an intermediate of the gas-phase ligand exchange WOF4 + Al(N(CH3)2)3 → WO(N(CH3)2)F3 + Al(N(CH3)2)2F (singlet, with both the old and the new bonds) was studied in ωB97X-D3(BJ), where its Al-F internuclear distance for the bond formed in going from reactants to products equals 1.78 Å and its Mayer bond index of the Al-F bond that the reaction creates equals 0.67.
polar orthorhombic (Pca21) Hf0.5Zr0.5O2 with Ba on 3.12% of the cation sites and compensating vacancies on 1.56% of the O sites (coherent with the (111) plane of the polar phase at -1% biaxial strain, in its own most stable orientation, one SQS supercell (Zr16Hf15BaO63)) was studied in HSE06 on r2SCAN+rVV10 geometries (remark: not checked against measurements), where its HOMO offset relative to the polar Pca2_1 film, with levels aligned at the anions equals 0.00 eV and its conduction band minimum relative to that of the polar Pca21 film (aligned at the anions) equals 0.00 eV.
Within rev-vdW-DF2, a single N-for-Zr substitution 4.6 Å under the terminating Si plane of ZrSi2(021) (axes labelled so that c < a < b, relaxed N sits off its lattice site) is found to have a closest nitrogen–zirconium contact distance of 2.29 Å.
Within r2SCAN on r2SCAN+rVV10 geometries, an N atom (in C8H21N2Si; bonded to H, C and Si) of reacted SiH2(NHtBu)2 (split into C8H21N2Si (on Si) and H (on Si)) on unpassivated silicon (100) in the p(2×2) tilted-dimer structure (coverage = 0.42/nm2) (remark: other products may be lower) is found to have a Bader charge on N in the ground state of -1.59 e, a final-state partial charge on N from Bader analysis, including the charge of the core hole of -1.39 e and a gain in QTAIM electron population of the adsorbate due to the core hole (exaggerates the charge transfer) of 0.45.
An O atom (bonded to 2 In and 1 Ga at 1.83 to 2.20 Å) in amorphous ternary oxide containing indium and gallium in a mole ratio of 2 to 1 (quenched sample no. 7, free of defects) was studied in DFT-r2SCAN (remark: such values missed their lab check; a learned potential made the glass), where its ¹⁷O QCC (C_Q) equals 4.69 MHz and its electric-field-gradient (EFG) asymmetry η equals 0.23.
One Ne atom in Ga2O3 (amorphous) (lowest-energy site in one cell, centered 2.41 Å from the nearest atom of the pristine glass, shortest contact Ne–O 2.54 Å) was studied in r2SCAN+rVV10 (remark: not checked against measurements; a learned potential made the glass), where its solution energy (relative to the free gas, negative if bound) equals 0.11 eV and its zero-point energy (ZPE) contribution to the energy of solution equals 0.03 eV.
Within r2SCAN ΔSCF, Y on Al's site next to interstitial N in wurtzite AlN (P63mc) (charge -1, atom: N with 1 N at 1.49 Å, 2 Al at 1.76 to 1.87 Å and 1 Y at 2.19 Å, part of the defect) (remark: such values missed their lab check) is found to have a binding-energy shift of the N 1s photoemission peak from its position in the defect-free material of -0.94 eV, a N 1s initial-state CLS vs. defect-free bulk of -0.87 eV and a final-state relaxation contribution to the N 1s BE shift from the perfect-lattice value of -0.07 eV.
Within DFT-r2SCAN, Na interstitial at the Te-core 30° Shockley partial dislocation in CdTe (F-43m, cubic) (Burgers vector 1/6⟨112⟩ on the (111) glide plane, line ∥ ⟨110⟩, lowest core energy found, defect spacing 18.5 Å along the line) (remark: this method missed its lab check in Si; includes the potential of a charged line, which depends on the cell) is found to have a binding energy to the dislocation (positive = attractive) at a Fermi level 0.51 eV above the VBM of 0.79 eV and a binding energy to the dislocation (positive = attractive) at a Fermi level 1.12 eV above the VBM of 0.79 eV.
a single F adatom on the Mo(100) surface was studied in DFT-PBEsol (remark: the same calculation in r2SCAN+rVV10 missed its lab check on barriers; a lower route may have been missed), where its lowest hopping diffusion barrier equals 0.209 eV.
Within DFT-HSE06, polar orthorhombic (Pca21) Hf0.75Zr0.25O2 with Mg on 3.12% of the cation sites and compensating vacancies on 1.56% of the O sites (fully relaxed, single Hf23Zr8MgO63 SQS) is found to have a mean static dielectric constant at fixed strain of 21.6, an ε_a at fixed strain (static, long axis) of 18.8, a low-frequency dielectric constant along [010], clamped cell of 22.9 and a static dielectric constant parallel to the polarization axis c at constant strain of 23.0.
Within r2SCAN+rVV10, a single Mg adatom at an A step (with a square microfacet) of Rh(111) (remark: the slab's magnetism may be an artefact) is found to have an energy at the lower step edge relative to the terrace of -0.900 eV.
the reaction Al(iPr-amd)* → Al* + iPr-amd* on Al-terminated Ni2Al3(10-11) (iPr-amd: N,N'-diisopropylacetamidinate) was studied in optB88-vdW//rev-vdW-DF2 (remark: the same calculation in rev-vdW-DF2 missed its lab check; DFT didn't follow the whole path), where its energy barrier for the surface reaction from the adsorbed initial state equals 0.88 eV.
Within r2SCAN+rVV10, the band of the symmetric N-H stretch of weakly hydrogen-bonded NH2 bonded to Hf and Si (one mode per cell) at the reacting site after the step N-H* + Hf(NMe2)4 → N-Hf(NMe2)3* + HNMe2 on (0001) surface of β-Si3N4 bearing 6.0 NH2 and 6.0 NH per square nanometer (lateral cell size 1.5 nm²) (remark: such values missed their lab check in r2SCAN+rVV10; the product may have lower forms) is found to have a harmonic wavenumber of 3444 cm⁻¹ and a harmonic wavenumber after deuteration (H → D) of 2492 cm⁻¹.
The reaction H2O(g) → OH* + H* (dissociative adsorption; OH goes to the Ga atom and H to the As atom) at two top atoms that face each other across a trough (bare Ga and bare As) on clean (110) face of GaAs (1.35 nm² slab cell) was studied in r2SCAN+rVV10 (remark: not checked against measurements), where its adsorption energy of the reactant before it reacts (negative values mean binding) equals -0.97 eV and its energy of the product relative to the separated reactants equals -0.23 eV.
Within DFT-HSE06, the Os(Zr) defect in m-ZrO2 (charge +1, spin 3/2, about C1 symmetry, nucleus: Zr with 7 O at 2.04 to 2.25 Å, 3.22 Å from the atom with the most spin) (remark: not checked against measurements; the sign means little, as η is near 1) is found to have a quadrupole interaction constant eQV_zz/h for zirconium-91 of -18.3 MHz and an EFG asymmetry (V_xx − V_yy)/V_zz of 1.
Within DFT-r2SCAN, an O atom (bonded to 2 In and 1 Ga; 3.78 Å from the defect) at interstitial H (charge -1; as a hydroxyl; nearest metals Ga at 2.3 Å, Ga at 2.6 Å, In at 2.6 Å, Ga at 2.6 Å and In at 2.7 Å) in amorphous In-Ga oxide (In:Ga = 1:1) (remark: not checked against measurements; a learned potential made the glass; metals trap two of the electrons, and in HSE06 such forms are almost never as stable as charge +1; includes a lasting rearrangement of the glass; without the cell's charged background, about 0.2 eV higher per unit of positive charge; with the core hole its sign may differ) is found to have an initial-state oxygen 1s core-electron binding energy minus its mean value in the film without defects of 0.00 eV and an O 1s binding energy shift in the initial-state approximation, relative to the same atom without the defect of -0.06 eV.
Within DFT-r2SCAN, R3m InGaZnO4 with 25% of the Zn atoms replaced by Ti (3.1×10²¹ cm⁻³) (crystal with Ga and Zn in separate layers, periodic array of neutral dopants, at the undoped r2SCAN lattice, a competing form, site symmetry 3m) (remark: not checked against measurements) is found to have an energy relative to the preferred form with site symmetry m of 0.13 eV, a mean nearest-neighbour distance of titanium of 2.026 Å, a shortest bond length around Ti of 1.957 Å, a maximum Ti–ligand bond length of 2.252 Å, a shift of Ti away from its nominal lattice site of 0.11 Å and a M_tot per dopant of 1.12 μ_B.
The N(O)-Sc(Hf) complex in monoclinic HfO2 (P2_1/c, monoclinic) (most stable configuration of each charge state) was studied in DD-r2SCAN (remark: the pair may not be bound; not checked against measurements), where its relaxation volume in charge state -2 with the Fermi level at the valence band maximum equals 6.0 Å^3, its defect relaxation volume in charge state -2 at E_F = E_CBM equals 3.5 Å^3, its strain derivative of the defect formation energy, dE_f/dε, for biaxial tension in the (001) plane, q = -2, E_F at the VBM equals -98 meV/% and its linear coefficient of E_f(ε) for uniaxial stress in the [100] direction, ε > 0 in tension, charge state -2, ε_F at the VBM equals -119 meV/%.
OH⁻-induced Si–C bond scission in Si(OH)3–CH3 (low-k OSG cluster model) in aqueous solution (no extra explicit waters, [etchant] = 1 mol/L, by an associative mechanism) was studied in LC-ωPBE-D3(BJ)/SMD//B3LYP-D4 (remark: this method missed its lab check; with so few waters the separated reactants lie too high, so the etchant seems too reactive), where its relative Gibbs energy of the pre-reactive complex (25 °C, separated reactants as zero) equals -40.1 kJ mol⁻¹, its ΔG_TS1 relative to the sum of the isolated reactants (Si–O bond making, T = 25 °C) equals 20.3 kJ mol⁻¹, its ΔG of the adduct intermediate with respect to the separate reactants at 25 °C equals -5.1 kJ mol⁻¹, its Gibbs energy at 25 °C of the second transition state, where the Si–C bond is cleaved and hydrogen is transferred, referenced to infinitely separated reactants equals 82.9 kJ mol⁻¹ and its Gibbs free energy change from the separated reactants to the product complex at 25 °C equals -120.8 kJ mol⁻¹.
Within r2SCAN + transition-state theory with a kT/h prefactor, intact Si–Si bond close to the Si4O5N2/Si(001) interface (1.0 Å into the Si from interface 1, total charge 0, reaction: Si-Si + H2S → Si-SH + H-Si) (remark: one path at one site in one model; not checked against measurements) is found to have a log10 of the ZPE-corrected forward rate constant in s⁻¹ at 125 °C of -6.5, a log10 of the ZPE-corrected forward rate constant in s⁻¹ at 400 °C of 1.6, a log10 of the backward rate constant in s⁻¹, including ZPE correction, at 125 °C of 1.4 and a log10 of the backward rate constant in s⁻¹, including ZPE correction, at 400 °C of 6.3.
Within DFT-r2SCAN, an O atom (bonded to 2 In and 2 Zn; 3.18 Å from the defect) at interstitial H (charge +1; as a hydroxyl; nearest metals Zn at 2.4 Å, Zn at 2.4 Å, Zn at 2.6 Å, In at 2.6 Å and In at 2.9 Å) in amorphous ternary oxide containing indium and zinc in a mole ratio of 1 to 3 (remark: not checked against measurements; a learned potential made the glass; without the cell's charged background, about 0.2 eV higher per unit of positive charge; with the core hole its sign may differ) is found to have an initial-state oxygen 1s core-electron binding energy minus its mean value in the film without defects of 0.16 eV and an O 1s binding energy shift in the initial-state approximation, relative to the same atom without the defect of 0.20 eV.
Within B3LYP-D4/C-PCM, the second transition state in the aqueous cleavage of the Ge-Ge bond of Ge(GeH3)(OH)2-GeH3 (a cluster model of germanium) by HF (4 further explicit waters, etchant at 1 mol/L, associative path; at this point: Ge-Ge breaks) is found to have a r(Ge–Ge_leaving) of 3.513 Å and an abs(ν_imag) of 48 cm⁻¹.
Within DFT-HSE06, S on C's site next to S on C's site in C (Fd-3m) (charge +1, spin 1/2, about C2h symmetry, nucleus: C with 4 C at 1.52 to 1.55 Å, 3.91 Å from the atom with the most spin, mean of 4 alike) is found to have an A_iso(¹³C) of 6.88 MHz, an anisotropic ¹³C HFC A_aniso (A∥ = A_iso + 2A_aniso) of 0.69 MHz, a N↑ − N↓ in the atom's Voronoi cell of 0.006 electrons, a s-projected spin magnetization within the atom's PAW sphere of 0.001 electrons and a net p-electron spin within the atom's projector augmented-wave sphere of 0.002 electrons.
Within harmonic transition-state theory on r2SCAN+rVV10//rev-vdW-DF2, the reaction CH2CCHCCH* → CH2CCHCC* + H* on Sc/Si-terminated ScSi(010) (axes c < a < b) (remark: the same calculation in rev-vdW-DF2 missed its lab check on barriers) is found to have a log10 of the forward rate constant in s⁻¹ at 200 °C of -1.8, a log10 of the forward rate constant in s⁻¹ at 300 °C of 0.9, a log10 of the forward rate constant in s⁻¹ at 400 °C of 2.9, a log10 of the site-normalized backward rate constant in s⁻¹ at unit coverages, 300 °C of 3.7 and a log10 of the reaction probability per incident gas molecule at 300 °C of 0.0.